Computed values

- Cu_Si substitutional defect at the (114) symmetric [1-10]-tilt grain boundary in C11b WSi2, 0.82 nm² per solute atom: r2SCAN (remark: not checked against measurements) as-cleaved fracture-surface segregation energy relative to substitutional solute in bulk WSi2 (negative = attractive) -0.05 eV